Simulation summary

The (100) surface plane of tetragonal La$_{2}$Sb in I4/mmm, #139 (9.1 Å film) was studied in r2SCAN, where its density of states within about 0.2 eV of the Fermi level equals 1.249 states/eV per atom.

The (110) surface plane of tetragonal Ta$_{2}$MoGa in P4/mmm, #123 (9.4 Å film) was studied in PBEsol, where its density of states within about 0.2 eV of the Fermi level equals 0.721 states/eV per atom.

Within HSE06, the (100) surface plane of tetragonal AgBiSTe in P4/nmm, #129 (7.0 Å film) is found to have a density of states within about 0.2 eV of the Fermi level of 0.107 states/eV per atom.

The (100) surface plane of tetragonal Ti$_{4}$VBi$_{2}$ in I4/mcm, #140 (10.4 Å film) was studied in HSE06, where its density of states within about 0.2 eV of the Fermi level equals 0.620 states/eV per atom.

A (10-11) film of MgPd6Ga8 (about 12 Å thick (on the ordered crystal's own axes), with Al for the outermost Ga) was studied in r2SCAN, where its density of states within about 0.2 eV of the Fermi level equals 0.279 states/eV per atom.

Within r2SCAN+rVV10, hexagonal HfAuIn in P-6m2, #187 is found to have a density of states within about 0.2 eV of the Fermi level of 0.492 states/eV per atom and a mean Fermi velocity of 5.317 10⁵ m/s.

Within PBEsol, tetragonal LaY$_{2}$Cu in P4/mmm, #123 is found to have a density of states within about 0.2 eV of the Fermi level of 1.371 states/eV per atom, a mean Fermi velocity of 2.790 10⁵ m/s, a shear modulus (Hill average) of 24.39 GPa, a Young's modulus (Hill average) of 62.23 GPa, an elastic constant C11 of 84.01 GPa and an elastic constant C12 of 30.78 GPa.

Within AM05, tetragonal TiPd$_{3}$Zn$_{2}$ in P4/mmm, #123 is found to have a density of states within about 0.2 eV of the Fermi level of 0.581 states/eV per atom, a spin polarisation near the Fermi level of -2.28 % and a largest spin moment on one atom of 0.188 μB.

Within LDA, the (110) surface plane of tetragonal MgNbZn$_{2}$ in P4/mmm, #123 (4.1 Å film) (remark: doubtful) is found to have a density of states within about 0.2 eV of the Fermi level of 0.675 states/eV per atom.

Within BEEF-vdW, the (110) surface plane of monoclinic PtSbAs in P2$_{1}$/c, #14 (8.8 Å film) is found to have a density of states within about 0.2 eV of the Fermi level of 0.369 states/eV per atom.

The (010) surface of AgCu2AuSn2 in Cmcm (18.9 Å film) was studied in HSE06, where its density of states within about 0.2 eV of the Fermi level equals 0.273 states/eV per atom.

Within LDA, a sheet of monoclinic HfSeTe in P2$_{1}$/m, #11 (1 layer) is found to have a density of states within about 0.2 eV of the Fermi level of 0.165 states/eV per atom.